compound	space group	system	method	D(E) averaged from about 0.2 eV below to about 0.2 eV above E_F [states/eV per atom]	average band velocity magnitude at E_F [10⁵ m/s]	mean in-plane stress σ_∥ (positive = tensile) [GPa]
BiCa	P6_3/mmc, No. 194	+1.6% biaxial strain in the (0001) plane, other dimensions held	r²SCAN	0.341	7.575	1.308